[r2SCAN meta-GGA] K2Li3InO4 (P-1), temperature: 300: lattice thermal conductivity along the most conductive direction at room temperature (BTE, r2SCAN) = 1.98 W/mK, isotopically pure average lattice thermal conductivity at room temperature (r2SCAN, BTE) = 1.63 W/mK, proportion of heat-carrying phonon scattering due to four-phonon interactions in an r2SCAN BTE calculation at room temperature = 19 %, Λ_50 at room temperature (phonon BTE, r2SCAN) = 13.8 nm
[r2SCAN meta-GGA] spinel MgRh2O4, temperature: 300: lattice thermal conductivity along the most conductive direction at room temperature (BTE, r2SCAN) = 55.21 W/mK, isotopically pure average lattice thermal conductivity at room temperature (r2SCAN, BTE) = 56.13 W/mK, proportion of heat-carrying phonon scattering due to four-phonon interactions in an r2SCAN BTE calculation at room temperature = 3 %, Λ_50 at room temperature (phonon BTE, r2SCAN) = 206.6 nm, a-axis lattice thermal conductivity at room temperature (r2SCAN, phonon BTE) = 55.21 W/mK, component of the lattice thermal conductivity tensor along b at room temperature (DFT-r2SCAN, BTE) = 55.21 W/mK
[r2SCAN meta-GGA] RbSrBiO3 (P63), temperature: 300: lattice thermal conductivity along the most conductive direction at room temperature (BTE, r2SCAN) = 1.28 W/mK, minimum over directions of the lattice thermal conductivity κ_l at room temperature from r2SCAN Boltzmann transport = 1.04 W/mK, κ_L,max/κ_L,min at room temperature (r2SCAN, BTE) = 1.23, isotopically pure average lattice thermal conductivity at room temperature (r2SCAN, BTE) = 1.12 W/mK, r2SCAN BTE mode-averaged phonon linewidth normalized by frequency at room temperature = 6.0 %, r2SCAN BTE coherent share of κ_lat at room temperature = 28 %
[r2SCAN meta-GGA] LiCu2TaS4 (P-42m), temperature: 300: lattice thermal conductivity along the most conductive direction at room temperature (BTE, r2SCAN) = 6.63 W/mK, isotopically pure average lattice thermal conductivity at room temperature (r2SCAN, BTE) = 5.09 W/mK, proportion of heat-carrying phonon scattering due to four-phonon interactions in an r2SCAN BTE calculation at room temperature = 12 %, Λ_50 at room temperature (phonon BTE, r2SCAN) = 73.4 nm
[r2SCAN meta-GGA] Ga2GeO5 (C2/m), temperature: 300: lattice thermal conductivity along the most conductive direction at room temperature (BTE, r2SCAN) = 24.38 W/mK, minimum over directions of the r2SCAN lattice thermal conductivity (LTC) at room temperature = 6.20 W/mK, r2SCAN anisotropy ratio (max/min) of the lattice thermal conductivity κ_L at room temperature = 3.9, isotopically pure average lattice thermal conductivity at room temperature (r2SCAN, BTE) = 14.28 W/mK, mean fractional phonon linewidth ⟨Γ/ω⟩ at room temperature from r²SCAN = 1.4 %, r2SCAN BTE coherent share of κ_lat at room temperature = 3 %
[r2SCAN meta-GGA] platinic oxide (PtO2) (Pnnm), temperature: 300, grain: 20: lattice thermal conductivity along the most conductive direction at room temperature (BTE, r2SCAN) = 262.46 W/mK, isotopically pure average lattice thermal conductivity at room temperature (r2SCAN, BTE) = 119.71 W/mK, proportion of heat-carrying phonon scattering due to four-phonon interactions in an r2SCAN BTE calculation at room temperature = 4 %, Λ_50 at room temperature (phonon BTE, r2SCAN) = 218.2 nm
[r2SCAN meta-GGA] chalcopyrite AgGaS2 (I-42d), temperature: 300: lattice thermal conductivity along the most conductive direction at room temperature (BTE, r2SCAN) = 1.10 W/mK, isotopically pure average lattice thermal conductivity at room temperature (r2SCAN, BTE) = 1.05 W/mK, mean fractional phonon linewidth ⟨Γ/ω⟩ at room temperature from r²SCAN = 3.6 %, wave-like tunneling fraction of the lattice thermal conductivity at room temperature calculated with r2SCAN = 12 %, proportion of heat-carrying phonon scattering due to four-phonon interactions in an r2SCAN BTE calculation at room temperature = 31 %, Λ_50 at room temperature (phonon BTE, r2SCAN) = 13.4 nm
[r2SCAN meta-GGA] magnesium scandium sulfide (MgSc2S4) (P-3m1), temperature: 300: lattice thermal conductivity along the most conductive direction at room temperature (BTE, r2SCAN) = 8.51 W/mK, isotopically pure average lattice thermal conductivity at room temperature (r2SCAN, BTE) = 7.65 W/mK, proportion of heat-carrying phonon scattering due to four-phonon interactions in an r2SCAN BTE calculation at room temperature = 5 %, Λ_50 at room temperature (phonon BTE, r2SCAN) = 67.3 nm
[r2SCAN meta-GGA] LiBeSb (F-43m), temperature: 300, grain: 50: lattice thermal conductivity along the most conductive direction at room temperature (BTE, r2SCAN) = 10.11 W/mK, minimum over directions of the lattice thermal conductivity κ_l at room temperature from r2SCAN Boltzmann transport = 10.11 W/mK, κ_L,max/κ_L,min at room temperature (r2SCAN, BTE) = 1.00, isotopically pure average lattice thermal conductivity at room temperature (r2SCAN, BTE) = 10.28 W/mK, r2SCAN BTE mode-averaged phonon linewidth normalized by frequency at room temperature = 1.8 %, Λ_50 at room temperature (phonon BTE, r2SCAN) = 45.9 nm
[r2SCAN meta-GGA] MoPN (P3m1), temperature: 300: lattice thermal conductivity along the most conductive direction at room temperature (BTE, r2SCAN) = 114.47 W/mK, isotopically pure average lattice thermal conductivity at room temperature (r2SCAN, BTE) = 113.33 W/mK, proportion of heat-carrying phonon scattering due to four-phonon interactions in an r2SCAN BTE calculation at room temperature = 1 %, Λ_50 at room temperature (phonon BTE, r2SCAN) = 155.9 nm
[r2SCAN meta-GGA] RhBO3 (R-3c), temperature: 300, grain: 20: lattice thermal conductivity along the most conductive direction at room temperature (BTE, r2SCAN) = 65.60 W/mK, minimum over directions of the lattice thermal conductivity κ_l at room temperature from r2SCAN Boltzmann transport = 58.11 W/mK, κ_L,max/κ_L,min at room temperature (r2SCAN, BTE) = 1.13, isotopically pure average lattice thermal conductivity at room temperature (r2SCAN, BTE) = 63.41 W/mK, r2SCAN BTE mode-averaged phonon linewidth normalized by frequency at room temperature = 0.6 %, r2SCAN BTE coherent share of κ_lat at room temperature = 1 %
[r2SCAN meta-GGA] α-strontium monouranate, temperature: 300: lattice thermal conductivity along the most conductive direction at room temperature (BTE, r2SCAN) = 8.45 W/mK, minimum over directions of the r2SCAN lattice thermal conductivity (LTC) at room temperature = 8.28 W/mK, r2SCAN anisotropy ratio (max/min) of the lattice thermal conductivity κ_L at room temperature = 1.0, isotopically pure average lattice thermal conductivity at room temperature (r2SCAN, BTE) = 8.40 W/mK, mean fractional phonon linewidth ⟨Γ/ω⟩ at room temperature from r²SCAN = 1.9 %, proportion of heat-carrying phonon scattering due to four-phonon interactions in an r2SCAN BTE calculation at room temperature = 4 %
[r2SCAN meta-GGA] LiSi6As3 (Cc), temperature: 300, grain: 50: lattice thermal conductivity along the most conductive direction at room temperature (BTE, r2SCAN) = 19.14 W/mK, isotopically pure average lattice thermal conductivity at room temperature (r2SCAN, BTE) = 14.96 W/mK, proportion of heat-carrying phonon scattering due to four-phonon interactions in an r2SCAN BTE calculation at room temperature = 10 %, Λ_50 at room temperature (phonon BTE, r2SCAN) = 243.0 nm, a-axis lattice thermal conductivity at room temperature (r2SCAN, phonon BTE) = 16.51 W/mK, component of the lattice thermal conductivity tensor along b at room temperature (DFT-r2SCAN, BTE) = 11.32 W/mK
[r2SCAN+rVV10] strontium bromoiodide (SrIBr) (Pnma), temperature: 300: lattice thermal conductivity along the most conductive direction at room temperature (BTE, r2SCAN) = 0.95 W/mK, minimum over directions of the lattice thermal conductivity κ_l at room temperature from r2SCAN Boltzmann transport = 0.93 W/mK, κ_L,max/κ_L,min at room temperature (r2SCAN, BTE) = 1.02, isotopically pure average lattice thermal conductivity at room temperature (r2SCAN, BTE) = 0.94 W/mK, mean relative phonon linewidth at room temperature (dispersion-corrected r2SCAN) = 3.6 %, coherence fraction κ_C/(κ_P + κ_C) at room temperature in vdW-corrected r2SCAN = 18 %
[r2SCAN+rVV10] Cs3K2ThP3 (C2/m), temperature: 300: lattice thermal conductivity along the most conductive direction at room temperature (BTE, r2SCAN) = 0.48 W/mK, minimum over directions of the lattice thermal conductivity κ_l at room temperature from r2SCAN Boltzmann transport = 0.40 W/mK, κ_L,max/κ_L,min at room temperature (r2SCAN, BTE) = 1.21, isotopically pure average lattice thermal conductivity at room temperature (r2SCAN, BTE) = 0.43 W/mK, mean relative phonon linewidth at room temperature (dispersion-corrected r2SCAN) = 4.8 %, coherence fraction κ_C/(κ_P + κ_C) at room temperature in vdW-corrected r2SCAN = 27 %
[r2SCAN+rVV10] Rb2Li2TiTe4 (P4_2/mcm), temperature: 300: lattice thermal conductivity along the most conductive direction at room temperature (BTE, r2SCAN) = 0.58 W/mK, minimum over directions of the lattice thermal conductivity κ_l at room temperature from r2SCAN Boltzmann transport = 0.45 W/mK, κ_L,max/κ_L,min at room temperature (r2SCAN, BTE) = 1.28, isotopically pure average lattice thermal conductivity at room temperature (r2SCAN, BTE) = 0.55 W/mK, mean relative phonon linewidth at room temperature (dispersion-corrected r2SCAN) = 3.3 %, coherence fraction κ_C/(κ_P + κ_C) at room temperature in vdW-corrected r2SCAN = 15 %
[r2SCAN meta-GGA] calcium metaplumbate (CaPbO3) (Cmcm), temperature: 300: lattice thermal conductivity along the most conductive direction at room temperature (BTE, r2SCAN) = 9.18 W/mK, minimum over directions of the r2SCAN lattice thermal conductivity (LTC) at room temperature = 3.45 W/mK, r2SCAN anisotropy ratio (max/min) of the lattice thermal conductivity κ_L at room temperature = 2.7, isotopically pure average lattice thermal conductivity at room temperature (r2SCAN, BTE) = 6.07 W/mK, r2SCAN BTE mode-averaged phonon linewidth normalized by frequency at room temperature = 2.9 %, Λ_50 at room temperature (phonon BTE, r2SCAN) = 15.7 nm
[r2SCAN meta-GGA] ScAlCO (P3m1), temperature: 300: lattice thermal conductivity along the most conductive direction at room temperature (BTE, r2SCAN) = 29.94 W/mK, isotopically pure average lattice thermal conductivity at room temperature (r2SCAN, BTE) = 29.31 W/mK, proportion of heat-carrying phonon scattering due to four-phonon interactions in an r2SCAN BTE calculation at room temperature = 4 %, Λ_50 at room temperature (phonon BTE, r2SCAN) = 58.3 nm
[r2SCAN meta-GGA] Be2ThSe4 (Cccm), temperature: 300, grain: 50: lattice thermal conductivity along the most conductive direction at room temperature (BTE, r2SCAN) = 5.00 W/mK, minimum over directions of the lattice thermal conductivity κ_l at room temperature from r2SCAN Boltzmann transport = 4.10 W/mK, κ_L,max/κ_L,min at room temperature (r2SCAN, BTE) = 1.22, isotopically pure average lattice thermal conductivity at room temperature (r2SCAN, BTE) = 4.54 W/mK, r2SCAN BTE mode-averaged phonon linewidth normalized by frequency at room temperature = 1.0 %, r2SCAN BTE coherent share of κ_lat at room temperature = 3 %
[r2SCAN meta-GGA] SrZnF4 (I4_1/a), temperature: 300: lattice thermal conductivity along the most conductive direction at room temperature (BTE, r2SCAN) = 1.97 W/mK, minimum over directions of the lattice thermal conductivity κ_l at room temperature from r2SCAN Boltzmann transport = 1.71 W/mK, κ_L,max/κ_L,min at room temperature (r2SCAN, BTE) = 1.15, isotopically pure average lattice thermal conductivity at room temperature (r2SCAN, BTE) = 1.89 W/mK, mean fractional phonon linewidth ⟨Γ/ω⟩ at room temperature from r²SCAN = 5.4 %, wave-like tunneling fraction of the lattice thermal conductivity at room temperature calculated with r2SCAN = 24 %
[r2SCAN meta-GGA] LuCo(BO3)2 (R-3), temperature: 300, grain: 20: lattice thermal conductivity along the most conductive direction at room temperature (BTE, r2SCAN) = 14.47 W/mK, isotopically pure average lattice thermal conductivity at room temperature (r2SCAN, BTE) = 14.01 W/mK, proportion of heat-carrying phonon scattering due to four-phonon interactions in an r2SCAN BTE calculation at room temperature = 4 %, Λ_50 at room temperature (phonon BTE, r2SCAN) = 115.8 nm
[r2SCAN meta-GGA] YZnPO (R-3m): lattice thermal conductivity along the most conductive direction at room temperature (BTE, r2SCAN) = 9.86 W/mK, Λ_50 at room temperature (phonon BTE, r2SCAN) = 68.8 nm, isotopically pure average lattice thermal conductivity at room temperature (r2SCAN, BTE) = 8.75 W/mK, proportion of heat-carrying phonon scattering due to four-phonon interactions in an r2SCAN BTE calculation at room temperature = 7 %
[r2SCAN meta-GGA] cesium metatitanate (Cs2TiO3) (Cmce), temperature: 300: lattice thermal conductivity along the most conductive direction at room temperature (BTE, r2SCAN) = 1.69 W/mK, isotopically pure average lattice thermal conductivity at room temperature (r2SCAN, BTE) = 1.03 W/mK, proportion of heat-carrying phonon scattering due to four-phonon interactions in an r2SCAN BTE calculation at room temperature = 20 %, Λ_50 at room temperature (phonon BTE, r2SCAN) = 4.2 nm
[r2SCAN+rVV10] Tl2HfSe3 (P2_1/m), temperature: 300: lattice thermal conductivity along the most conductive direction at room temperature (BTE, r2SCAN) = 1.06 W/mK, minimum over directions of the lattice thermal conductivity κ_l at room temperature from r2SCAN Boltzmann transport = 0.45 W/mK, κ_L,max/κ_L,min at room temperature (r2SCAN, BTE) = 2.37, isotopically pure average lattice thermal conductivity at room temperature (r2SCAN, BTE) = 0.69 W/mK, mean relative phonon linewidth at room temperature (dispersion-corrected r2SCAN) = 3.8 %, coherence fraction κ_C/(κ_P + κ_C) at room temperature in vdW-corrected r2SCAN = 16 %